DFT results

Calculations on Ga incorporated on the Cd sublattice in chalcopyrite cadmium silicon arsenide (I-42d, No. 122) (1/10 substitution) with r2SCAN meta-GGA yield a calculated widest band gap in the vicinity of the Fermi level of 0.874 eV and a calculated energy gap between occupied and unoccupied states of 0.000 eV. As measured, undoped CdSiAs2 (I-42d) has a band gap of 1.6 eV. With DFT (PBEsol), we obtain for a neutral Ir vacancy in Y-Ir-Ni compound Y2IrNi (Fm-3m, No. 225) (supercell of 32 atoms) a D(E) averaged from about 0.4 eV below to about 0.4 eV above EF of 0.558 states/eV per atom. With r2SCAN meta-GGA, we obtain for a neutral Ta vacancy in Ta-Fe compound TaFe (Pm-3m, No. 221) (supercell of 32 atoms) a D(E) averaged from about 0.4 eV below to about 0.4 eV above EF of 0.734 states/eV per atom, a spin polarization P close to the Fermi level of 30.49 %, a total spin magnetic moment of the cell of 12.31 Bohr magnetons and a maximum site-projected spin moment of 1.541 Bohr magnetons. With DFT (PBEsol), we obtain for the (0 0 1) face of Ti-Ta-W compound TiTa5W6 (Immm, No. 71) (13.6 Å thick film) an E_surf of 3.1 J m⁻².